PBE0-D3(BJ)/SMD//B3LYP-D4 run on aqueous cleavage of the Si-Si bond of SiH-Si at a corner of a ten-atom silicon cage capped with H, as on a (111) face (a cluster model of silicon), by HF2⁻ with NH4⁺, with 3 extra water molecules treated explicitly, 1 mol L⁻¹ preassembled etchant, via an associative pathway (remark: this method missed its lab check; no saddle was found, so a constrained structure stands in for it) finished: ΔG_TS2 (Si-Si breaking, T = 25 °C, relative to the free reactants) = 125.2 kJ/mol
r2SCAN-D4/SMD//B3LYP-D4 run on wet-etch step in which H3PO4 in water breaks the Sc-O bond of the Sc2O3 cluster model ScCl2(H2O)-OSc(OH)2(H2O), 3 additional explicit water molecules, 1 M etchant, pathway in which the metal first binds the incoming group (remark: this method missed its lab check; in ωB97M-V/SMD it lies below a neighboring minimum, so is no barrier from that side; includes the metal's uptake of water; the metal may hold too few waters; forms with a further bridge, which can be much lower, were left out) finished: ΔG(separated reactants → TS2) at 25 °C (H transfer) = -130.6 kJ/mol